[HSE06 on r2SCAN+rVV10 geometries] substrate-free Hf0.5Zr0.5O2 film 3 cation layers thick, cut parallel to the (010) plane of the monoclinic P21/c crystal, Hf and Zr in alternate planes, bare (remark: not checked against measurements; it may have no barrier to the lower form; only metastable; the k-mesh can miss a band edge): ionisation potential referenced to the higher of the two faces' vacuum levels = 8.36 eV, ionization energy of the surface with the lower vacuum level = 8.03 eV, E_vac − E_CBM at the surface with the higher vacuum level = 3.21 eV, electron affinity χ at the face with the lower vacuum level = 2.87 eV, theoretical bandgap (counting any surface states) = 5.16 eV
[r2SCAN+rVV10] Pca2_1 ZrO2 (011) slab in vacuum (8 cation layers), polar axis c, with 3 H2O taken up on each face per 38 Å² cell (remark: the same calculation in HSE06 missed its lab check; sensitive to the arrangement of H; the k-mesh can miss a band edge): ionisation energy I from bulk Ev at the surface with positive bound charge = 5.67 eV, ionization energy from the bulk VBM at the negative polar surface = 7.72 eV
[HSE06 on r2SCAN+rVV10 geometries] substrate-free HfO2 film 6 cation layers thick, cut parallel to the (001) plane of the monoclinic P21/c crystal, with 1 × (3 O replaced by 2 N) on each face per 26 Å² cell (remark: not checked against measurements; the k-mesh can miss a band edge): ionisation potential averaged over the two faces = 7.48 eV, mean of the top- and bottom-surface EAs = 2.83 eV, theoretical bandgap (counting any surface states) = 4.65 eV